Calculated properties

r2SCAN run on Cu2BeSnS4 (I-42m) finished: phonon thermal conductivity along the c axis at 300 K from r2SCAN Boltzmann transport calculations = 6.88 W/m-K
r²SCAN+rVV10 run on Sn2O3 (P21/c), temperature: 300 finished: phonon thermal conductivity along the c axis at 300 K from r2SCAN Boltzmann transport calculations = 13.66 W/m-K
r2SCAN run on Ba3Sc4O9 (No. 148), temperature: 300 finished: phonon thermal conductivity along the c axis at 300 K from r2SCAN Boltzmann transport calculations = 2.59 W/m-K
r2SCAN run on Ag2MgSiTe4 (No. 82), temperature: 300 finished: phonon thermal conductivity along the c axis at 300 K from r2SCAN Boltzmann transport calculations = 0.99 W/m-K
r2SCAN run on pyrochlore LHO (No. 227), temperature: 300 finished: phonon thermal conductivity along the c axis at 300 K from r2SCAN Boltzmann transport calculations = 2.96 W/m-K, κ_L(isotopically pure)/κ_L(natural) − 1 (r2SCAN, 300 K) = 0.07 %
r2SCAN run on rhombohedral Lu6MoO12, temperature: 300 finished: phonon thermal conductivity along the c axis at 300 K from r2SCAN Boltzmann transport calculations = 3.52 W/m-K
r2SCAN run on ZrCuSiAs-type LaZnAsO (P4/nmm), temperature: 300 finished: phonon thermal conductivity along the c axis at 300 K from r2SCAN Boltzmann transport calculations = 3.18 W/m-K, κ_L(isotopically pure)/κ_L(natural) − 1 (r2SCAN, 300 K) = 0.74 %
r2SCAN run on Zn2SiSe4 (No. 82), temperature: 300 finished: phonon thermal conductivity along the c axis at 300 K from r2SCAN Boltzmann transport calculations = 6.24 W/m-K
r²SCAN+rVV10 run on Mg2Cd2Te3Se (No. 8), temperature: 300 finished: phonon thermal conductivity along the c axis at 300 K from r2SCAN Boltzmann transport calculations = 4.02 W/m-K
r2SCAN run on In3AsS3 (No. 160), temperature: 300 finished: phonon thermal conductivity along the c axis at 300 K from r2SCAN Boltzmann transport calculations = 8.94 W/m-K
r2SCAN run on Hf3SnO8 (No. 1), temperature: 300 finished: phonon thermal conductivity along the c axis at 300 K from r2SCAN Boltzmann transport calculations = 5.86 W/m-K, κ_L(isotopically pure)/κ_L(natural) − 1 (r2SCAN, 300 K) = 0.38 %
r2SCAN run on Na2Si2O5 (disodium disilicate) (No. 60), temperature: 300 finished: phonon thermal conductivity along the c axis at 300 K from r2SCAN Boltzmann transport calculations = 2.52 W/m-K
r²SCAN+rVV10 run on CaSc2Te4 (No. 12), temperature: 300 finished: phonon thermal conductivity along the c axis at 300 K from r2SCAN Boltzmann transport calculations = 3.75 W/m-K
r2SCAN run on wurtz-stannite AgCd2GaS4 finished: phonon thermal conductivity along the c axis at 300 K from r2SCAN Boltzmann transport calculations = 2.06 W/m-K
r2SCAN run on Ba2Sc2O5 (No. 46), temperature: 300 finished: phonon thermal conductivity along the c axis at 300 K from r2SCAN Boltzmann transport calculations = 3.85 W/m-K
r2SCAN run on Ga2Te3 (gallium sesquitelluride) (No. 9), temperature: 300, grain: 1 finished: phonon thermal conductivity along the c axis at 300 K from r2SCAN Boltzmann transport calculations = 3.76 W/m-K; vs lab value: Ga2Te3 (α, F-43m): thermal conductivity = 0.47 W/(m K) (300 K)